## VBO₄ (I-4)
r2SCAN+U+rVV10 results
calculated band-gap energy: 3.39 eV

## Mg3MoO6 (R3)
HSE06 results
calculated band-gap energy: 3.85 eV

## Ti₄GaC₂ (Pmma)
r2SCAN results
calculated band-gap energy: 0.00 eV

## Ca₄Ta₂O₉ (P2₁/c)
HSE06 results
calculated band-gap energy: 5.61 eV

## aluminum oxide hydroxide (P2₁/m)
HSE06 results
calculated band-gap energy: 7.65 eV

## ZrCo₄Cd (F-43m)
r2SCAN results
calculated band-gap energy: 0.00 eV

## Ca₁₁Pb₂Ge₁₇O₄₈ (P1)
HSE06 results
calculated band-gap energy: 3.53 eV

## ordered Mg₀.₇₅Zn₀.₂₅In₂S₄ (P-4m2)
HSE06 results
calculated band-gap energy: 2.72 eV

## GaGeO₃ (P-31m)
HSE06 results
calculated band-gap energy: 3.93 eV

## CaHg3Cd3O6(OH)Cl (C2/m)
HSE06 results
calculated band-gap energy: 1.99 eV

## Ti₅C₄O₂ (P-3m1)
r2SCAN results
calculated band-gap energy: 0.00 eV

## YCuI₄ (P4/nbm)
r2SCAN+D4 results
calculated band-gap energy: 2.13 eV

## ordered Sn₀.₅Ge₀.₅P₂N₄ (Pc)
HSE06 results
calculated band-gap energy: 3.72 eV

## Ba₅Hf₃O₁₀(O₂) (P2/m)
HSE06 results
calculated band-gap energy: 4.21 eV

## magnesium orthogermanate (Imma)
HSE06 results
calculated band-gap energy: 4.92 eV
expt.: Mg2GeO4 (spinel, Fd-3m): optical gap 5.1 eV (film, spectroscopic ellipsometry)

## Cu₅Be₂B₅Te₁₂ (I-4)
HSE06 results
calculated band-gap energy: 1.79 eV

## RbNaTeO3 (P21/c)
r2SCAN+rVV10 results
calculated band-gap energy: 4.00 eV

## RbBiO3 (R-3)
HSE06 results
calculated band-gap energy: 2.54 eV

## MnSc₃AlHf₂Nb₅O₂₄ (P-1)
HSE06 results
calculated band-gap energy: 3.37 eV

## cubic arsenic(III) oxide
DD-RSH-CAM with spin-orbit coupling results
calculated band-gap energy: 6.96 eV
expt.: band gap 4.0 eV (senarmontite type)

## ordered Ga₀.₅Al₀.₅SiSe (R-3m)
r2SCAN+rVV10 results
calculated band-gap energy: 1.32 eV

## Ba₂MgS₃ (Pnma)
HSE06 results
calculated band-gap energy: 3.24 eV

## Sr₂MgO₂Te (P4/mmm)
HSE06 results
calculated band-gap energy: 2.31 eV

## CsSm₂CuSe₄ (Cmcm)
HSE06 results
remark: 4f levels left out
calculated band-gap energy: 1.63 eV